DFT results

compound, symmetry, system, theory, remark, result
LuHS2, P21/m, -, r2SCAN, -, volume 18.0 Å³/atom
FeIr4Mn, "P4/mmm, #123", transition: Néel, "PBE force theorem, mean field", -, mean-field Néel temperature by the force theorem 1118 K
FO2Sb, "Cmc21, #36", -, r2SCAN+rVV10, -, density 5.82 g/cm³; cohesive energy 4.10 eV/atom
Hg4AsCl4, C2/m, -, HSE06, -, calculated band gap 2.26 eV
Cl3OOs, "P42/mnm, #136", -, r2SCAN+rVV10, -, net moment 0.00 μB/atom
KHSeO3, P-1, -, "G0W0@r2SCAN, before the exciton", -, "calculated band gap by G0W0, before the exciton 7.35 eV"
GeMnTe4Tl2, "I-42m, #121", -, r2SCAN, -, density 6.75 g/cm³; cohesive energy 2.90 eV/atom
CrVO4-type AlO4P, -, temperature: 300, Boltzmann equation in PET-MAD (on a structure that the potential relaxed and DFT didn't), -, free path beyond which half of the heat is carried at 300 K by the Boltzmann equation in a learned potential 31.7 nm
GeMnZn, "P-62m, #189", -, r2SCAN, the magnetic order is undecided, net moment 0.49 μB/atom
TiP2O6, R-3, -, G0W0@r2SCAN, -, "calculated excess of the least direct gap over the band gap by G0W0, before the exciton 0.04 eV"
AgMgPdPt, "F-43m, #216", -, r2SCAN, -, energy of formation -0.43 eV/atom
MnCoB, Fmmm, -, r2SCAN, -, density 7.58 g/cm³; cohesive energy 4.94 eV/atom; states at Fermi level 0.35 per eV per atom
Pd2SSe3, "P21, #4", -, optB88-vdW, -, volume 21.8 Å³/atom
LiS2W, "P21/m, #11", -, r2SCAN, -, volume 15.3 Å³/atom
CsF4Mn, "P4/n, #85", -, r2SCAN, the magnetic order is undecided, net moment 0.67 μB/atom
RbVF3, P63/mmc, element: V, r2SCAN+U+V, -, mean U by linear response in r2SCAN 5.64 eV; mean V to the ligands by linear response in r2SCAN 1.49 eV